DFT results

r²SCAN+rVV10 run on NaSiTe2 (space group P21) finished: magnetic moment = 0.00 Bohr magnetons per atom
r²SCAN+rVV10 run on LaAgTe₂ (space group P-42₁m) finished: magnetic moment = 0.00 Bohr magnetons per atom
r²SCAN run on Ca2BiSbO6 (space group R3) finished: magnetic moment = 0.00 Bohr magnetons per atom
r²SCAN run on Dy₂O₃ (dysprosium oxide) (space group Pnma) (remark: 4f moments left out) finished: magnetic moment = 0.00 Bohr magnetons per atom
r²SCAN+rVV10 run on HgCd₃S₄ (space group P-43m) finished: magnetic moment = 0.00 Bohr magnetons per atom
r²SCAN run on CoNi₃Si₈ (space group Pm-3m) finished: magnetic moment = 0.00 Bohr magnetons per atom
r²SCAN run on La7O7(O3)(O2)3 (space group Cm) (remark: the magnetic order is undecided) finished: magnetic moment = 0.04 Bohr magnetons per atom
r²SCAN run on AgGe₂₃O₄₇ (space group Pm) (remark: the magnetic order is undecided) finished: magnetic moment = 0.01 Bohr magnetons per atom
r²SCAN run on Ca₈Sb₄H₂IBr (space group I422) finished: magnetic moment = 0.00 Bohr magnetons per atom
HSE06 run on SrTh(BO₃)₂ (space group Pmc2₁) finished: magnetic moment = 0.00 Bohr magnetons per atom
r²SCAN+rVV10 run on CdZn₂Se₃ (space group Cc) finished: magnetic moment = 0.00 Bohr magnetons per atom
HSE06 run on Cd₄Si₂O₇F₂ (space group P2₁/c) finished: magnetic moment = 0.00 Bohr magnetons per atom
PBEsol run on Li₂Ni₂Ga₂Si (space group R-3m) finished: magnetic moment = 0.00 Bohr magnetons per atom
r²SCAN run on Zr₃SnC (space group Pm-3m) finished: magnetic moment = 0.00 Bohr magnetons per atom
r²SCAN+rVV10 run on LiZn8GaSe2S8 (space group P2/m) finished: magnetic moment = 0.00 Bohr magnetons per atom
r²SCAN run on SrCa2GeS4 (space group Pm) finished: magnetic moment = 0.00 Bohr magnetons per atom
r²SCAN run on CrIr3 (space group P63/mmc) finished: magnetic moment = 0.32 Bohr magnetons per atom
HSE06 run on KGeBr₃ (potassium germanium bromide) (space group Pnma) finished: magnetic moment = 0.00 Bohr magnetons per atom
r²SCAN run on WCo₆Pt (space group Amm2) finished: magnetic moment = 0.00 Bohr magnetons per atom
r²SCAN run on Li₄Be₄Sb₃As (space group I-42m) finished: magnetic moment = 0.00 Bohr magnetons per atom
HSE06 run on BeGeO₃ (space group R-3c) finished: magnetic moment = 0.00 Bohr magnetons per atom
r²SCAN run on LaNi₆Ge₄ (space group P-6m2) finished: magnetic moment = 0.00 Bohr magnetons per atom
r²SCAN run on Pb₂Ti₁₂W₆N₂₁ (space group P-3) finished: magnetic moment = 0.00 Bohr magnetons per atom
r²SCAN run on Si₁₅O₈N₁₄ (space group Cmc2₁) finished: magnetic moment = 0.00 Bohr magnetons per atom
r²SCAN run on Cr₇Se₁₂ (space group C2/m) (remark: the magnetic order is undecided) finished: magnetic moment = 0.75 Bohr magnetons per atom
r²SCAN run on BeAlPTe (space group R3m) finished: magnetic moment = 0.00 Bohr magnetons per atom
r²SCAN run on InGaS₂ (space group I4/mcm) finished: magnetic moment = 0.00 Bohr magnetons per atom
r²SCAN run on Li3Mg2Ir (space group R-3m) finished: magnetic moment = 0.00 Bohr magnetons per atom
r²SCAN+D3 run on PtSbI (space group Pmmn) finished: magnetic moment = 0.00 Bohr magnetons per atom
r²SCAN run on Co2ZrGe (space group Pnma) finished: magnetic moment = 0.00 Bohr magnetons per atom
r²SCAN run on Bi₇Cu₈TcO₈Se₈ (space group P4mm) (remark: the magnetic order is undecided) finished: magnetic moment = 0.12 Bohr magnetons per atom
r²SCAN run on CeTh6ZrO16 (space group R-3m) finished: magnetic moment = 0.00 Bohr magnetons per atom